First-principles data

With HSE06 on r2SCAN geometries, we obtain for a Zn atom (bonded to 4 O and 1 H; to 4 O without the defect; 1.99 Å from the defect) at interstitial H (charge -1; as H on metal; nearest metals In at 1.8 Å, Zn at 2.0 Å, Ga at 2.9 Å, Ga at 3.0 Å and Ga at 3.2 Å) in a-InGaZnO4 (remark: such values missed their lab check; a learned potential made the glass; usually not the lowest form at this charge; includes a lasting rearrangement of the glass) a quadrupole coupling C_Q of ⁶⁷Zn of 22.5 MHz. Calculations on a Zn atom (bonded to 5 O; 2.98 Å from the defect) at interstitial H (charge -1; as H on metal; nearest metals In at 1.9 Å, Zn at 1.9 Å, Zn at 3.0 Å, In at 3.1 Å and In at 3.3 Å) in amorphous 5:1:6 indium-gallium-zinc oxide with r²SCAN (remark: such values missed their lab check; a learned potential made the glass; usually not the lowest form at this charge; the sign means little, as η is near 1) yield a quadrupole coupling C_Q of ⁶⁷Zn of -19.4 MHz and a field-gradient asymmetry η of 0.90. Calculations on a Zn atom (bonded to 4 O at 1.91 to 2.14 Å) in amorphous 1:2:1 indium-gallium-zinc oxide (defect-free, melt-quenched sample 4) with r²SCAN (remark: such values missed their lab check; a learned potential made the glass; the sign means little, as η is near 1) yield a quadrupole coupling C_Q of ⁶⁷Zn of -23.1 MHz and a field-gradient asymmetry η of 0.92. Calculations on a Zn atom (bonded to 5 O; 2.58 Å from the defect) at an O vacancy holding two H (charge +2; as one H on metal and a hydroxyl; the missing O was bonded to 3 In and 1 Ga; nearest metals Ga at 1.8 Å, In at 2.3 Å, In at 2.5 Å, In at 2.5 Å and Ga at 3.6 Å) in amorphous 2:1:2 indium-gallium-zinc oxide with HSE06 on r2SCAN geometries (remark: such values missed their lab check; a learned potential made the glass; the sign means little, as η is near 1) yield a quadrupole coupling C_Q of ⁶⁷Zn of -16.1 MHz. Calculations on a Zn atom (bonded to 4 O at 1.88 to 2.17 Å) in amorphous 2:1:3 indium-gallium-zinc oxide (defect-free, melt-quenched sample 2) with HSE06 on r2SCAN geometries (remark: such values missed their lab check; a learned potential made the glass) yield a quadrupole coupling C_Q of ⁶⁷Zn of -33.6 MHz. Calculations on a Zn atom (bonded to 3 O; to 4 O without the defect; 1.61 Å from the defect) at an O vacancy (charge 0; the missing O was bonded to 1 In and 3 Zn; nearest metals Zn at 1.6 Å, Zn at 1.8 Å, In at 1.9 Å, Zn at 3.1 Å and Zn at 3.2 Å) in amorphous indium zinc oxide with an atomic In:Zn ratio of 1:3 with HSE06 on r2SCAN geometries (remark: such values missed their lab check; a learned potential made the glass; it may ionize in a larger cell) yield a quadrupole coupling C_Q of ⁶⁷Zn of 25.2 MHz. With r²SCAN, we obtain for a Zn atom (bonded to 4 O; 2.80 Å from the defect) at an O vacancy holding one H (charge +1; as H on metal; the missing O was bonded to 4 Zn; nearest metals Zn at 1.9 Å, Zn at 2.1 Å, Zn at 2.4 Å, Zn at 2.8 Å and Zn at 2.9 Å) in amorphous 1:1:4 indium-gallium-zinc oxide (remark: such values missed their lab check; a learned potential made the glass) a quadrupole coupling C_Q of ⁶⁷Zn of 17.7 MHz and a field-gradient asymmetry η of 0.47. With r²SCAN, we obtain for a Zn atom (bonded to 5 O; to 4 O without the defect; 2.45 Å from the defect) at interstitial H (charge +1; as a hydroxyl; nearest metals Zn at 2.5 Å, Ga at 2.5 Å, In at 2.6 Å, Ga at 2.7 Å and In at 2.8 Å) in amorphous In-Ga-Zn oxide (In:Ga:Zn = 2:1:1) (remark: such values missed their lab check; a learned potential made the glass) a quadrupole coupling C_Q of ⁶⁷Zn of -32.8 MHz and a field-gradient asymmetry η of 0.52.